Simulation summary

[r2SCAN+rVV10] amorphous As13Te56S31 (remark: a learned potential made the glass): harmonic heat capacity (100 K) = 0.199 J/(g K), harmonic heat capacity (150 K) = 0.230 J/(g K), harmonic heat capacity (200 K) = 0.246 J/(g K), harmonic heat capacity (250 K) = 0.255 J/(g K), harmonic heat capacity (300 K) = 0.260 J/(g K), harmonic heat capacity (400 K) = 0.266 J/(g K)
[r2SCAN+rVV10] amorphous Si–Te–Se (25 at.% Si, 40 at.% Te and 35 at.% Se) (remark: a learned potential made the glass; this method failed its lab check; its conductivities tend to be low): Allen-Feldman thermal conductivity at 300 K = 0.117 W/(m K), thermal diffusivity at 300 K = 0.105 mm²/s